Simulation summary

Calculations on a ligand-exchange intermediate for RuOF4(g) + AlCl3(g) → RuOClF3(g) + AlCl2F(g) (singlet, with both the old and the new bonds) with r²SCAN-D4//ωB97X-D3(BJ) (remark: not checked against measurements) yield an enthalpy relative to the separated reactants at 298 K of -122.9 kJ/mol. With ωB97M-V//ωB97X-D3(BJ), we obtain for the pre-reaction complex for the gas-phase abstraction reaction Ga(C2H5)3 + H → Ga(C2H4)(C2H5)2 + H2 (doublet) (remark: not checked against measurements) an enthalpy relative to the separated reactants at 298 K of -74.3 kJ/mol. With r²SCAN-D4//ωB97X-D3(BJ), we obtain for the encounter complex for gas-phase conversion of Ta(CH3)3Cl2 and AlH3 into TaH(CH3)2Cl2 and AlH2(CH3) by ligand exchange (singlet) (remark: not checked against measurements) an enthalpy relative to the separated reactants at 298 K of -87.1 kJ/mol. With PW6B95-D3(BJ)//ωB97X-D3(BJ), we obtain for the reactant complex of the gas-phase reaction Si(CH3)3(NHSi(CH3)3) + HOSiH2OSiH2OH → Si(CH3)3(OSiH2OSiH2OH) + Si(CH3)3(NH2) (singlet; second reactant: a molecular model of a pair of neighbouring silanols; surface modeled: silica) (remark: not checked against measurements) an enthalpy relative to the separated reactants at 298 K of -45.2 kJ/mol. Calculations on an intermediate of the gas-phase oxidative addition Ru(C2H5)Cp(CO) + CH4 → RuH(C2H5)(CH3)Cp(CO) (singlet, with both the old and the new bonds) with PW6B95-D3(BJ)//ωB97X-D3(BJ) (remark: not checked against measurements) yield an enthalpy relative to the separated reactants at 298 K of 43.9 kJ/mol. Calculations on the encounter complex for gas-phase conversion of Ta(CH3)3Cl2 and Si2H6 into TaH(CH3)2Cl2 and CH3SiH2SiH3 by ligand exchange (singlet) with PBE0-D3(BJ)//ωB97X-D3(BJ) (remark: not checked against measurements) yield an enthalpy relative to the separated reactants at 298 K of -9.2 kJ/mol. Calculations on an intermediate of the gas-phase abstraction RuCl2(CO)3 + H → RuCl(CO)3 + HCl (doublet, with both the old and the new bonds, off the path) with r²SCAN-D4//ωB97X-D3(BJ) (remark: not checked against measurements) yield an enthalpy relative to the separated reactants at 298 K of -171.7 kJ/mol. With ωB97M-V//ωB97X-D3(BJ), we obtain for the product complex of the gas-phase reaction Hf(CH3O)(MeCp)2(CH3) + SiH3OH → Hf(OSiH3)(MeCp)2(CH3) + CH3OH (singlet; second reactant: a molecular model of a lone silanol, in its smallest model; surface modeled: silica) (remark: not checked against measurements) an enthalpy relative to the separated reactants at 298 K of -56.9 kJ/mol. With ωB97M-V//ωB97X-D3(BJ), we obtain for an intermediate of the gas-phase reaction Ru(C2H5)Cp(CO)2 + B(OH)(OSiH3)2 → Ru(OB(OSiH3)2)Cp(CO)2 + C2H6 (singlet, whose only reacting bonds are the old Ru-C and the new H-C; second reactant: a molecular model of boron's hydroxyl; surface modeled: silica) (remark: not checked against measurements) an enthalpy relative to the separated reactants at 298 K of 136.1 kJ/mol. With PW6B95-D3(BJ)//ωB97X-D3(BJ), we obtain for the encounter complex for gas-phase conversion of TaF5 and Al(C2H5)3 into Ta(C2H5)F4 and Al(C2H5)2F by ligand exchange (singlet) (remark: not checked against measurements) an enthalpy relative to the separated reactants at 298 K of -50.8 kJ/mol. With PBE0-D3(BJ)//ωB97X-D3(BJ), we obtain for the reactant complex of the gas-phase abstraction Ir(acac)(cod) + OH → Ir(CH3C(O)CHC(CH2)O)(cod) + H2O (doublet; acac: acetylacetonate, cod: 1,5-cyclooctadiene) (remark: not checked against measurements) an enthalpy relative to the separated reactants at 298 K of -149.0 kJ/mol. With PW6B95-D3(BJ)//ωB97X-D3(BJ), we obtain for the reactant complex of the gas-phase protolysis TiBr4 + H2O2 → Ti(OOH)Br3 + HBr (singlet) (remark: not checked against measurements) an enthalpy relative to the separated reactants at 298 K of -31.0 kJ/mol. Calculations on the reactant complex of the gas-phase abstraction Mo(N(CH3)2)4 + H → Mo(CH3NCH2)(N(CH3)2)3 + H2 (doublet) with r²SCAN-D4//ωB97X-D3(BJ) (remark: not checked against measurements) yield an enthalpy relative to the separated reactants at 298 K of -172.4 kJ/mol. Calculations on the product complex of the gas-phase reaction Hf(CH3O)3Cp + Si(OH)2(OSiH3)2 → Hf(OSi(OH)(OSiH3)2)(CH3O)2Cp + CH3OH (singlet; second reactant: a molecular model of a geminal silanol; surface modeled: silica) with PW6B95-D3(BJ)//ωB97X-D3(BJ) (remark: not checked against measurements) yield an enthalpy relative to the separated reactants at 298 K of -89.0 kJ/mol. Calculations on the gas-phase adduct of NbI5 with N2H4 preceding protonolysis to Nb(NH2NH)I4 and HI (singlet) with PBE0-D3(BJ)//ωB97X-D3(BJ) (remark: not checked against measurements) yield an enthalpy relative to the separated reactants at 298 K of -110.1 kJ/mol. With r²SCAN-D4//ωB97X-D3(BJ), we obtain for the complex formed between RhH(CO)4 and CH3 prior to the gas-phase abstraction yielding Rh(CO)4 and CH4 (doublet) (remark: not checked against measurements) an enthalpy relative to the separated reactants at 298 K of -0.9 kJ/mol.